Pd4AgGa (space group Cmmm) by r²SCAN => electric field gradient (EFG) Vzz at silver nuclei -2.91 ×10²¹ V/m², Ag-site field-gradient asymmetry parameter 0.30, electric field gradient (EFG) Vzz at gallium nuclei -1.57 ×10²¹ V/m², Ga-site field-gradient asymmetry parameter 0.40, absolute value of the nuclear quadrupole coupling constant of gallium 6.48 MHz, highest-frequency Ga NQR line 3.33 MHz
La2MgZn4Al3 (space group P-4m2) by r²SCAN => electric field gradient (EFG) Vzz at lanthanum nuclei 6.40 ×10²¹ V/m², La-site field-gradient asymmetry parameter 0.56, absolute value of the nuclear quadrupole coupling constant of lanthanum 31.9 MHz, highest-frequency La NQR line 6.61 MHz, electric field gradient (EFG) Vzz at magnesium nuclei -0.72 ×10²¹ V/m², Mg-site field-gradient asymmetry parameter 0.00
Sr2RhAg (space group P21/m) by r²SCAN => electric field gradient (EFG) Vzz at rhodium nuclei 4.60 ×10²¹ V/m², Rh-site field-gradient asymmetry parameter 0.15, electric field gradient (EFG) Vzz at silver nuclei 8.57 ×10²¹ V/m², Ag-site field-gradient asymmetry parameter 0.84
ordered CrBr0.5Cl1.5 (space group Pm) by r2SCAN+U+rVV10 => electric field gradient (EFG) Vzz at bromine nuclei -11.0 ×10²¹ V/m², Br-site field-gradient asymmetry parameter 0.07, absolute value of the nuclear quadrupole coupling constant of bromine 82.5 MHz, highest-frequency Br NQR line 41.3 MHz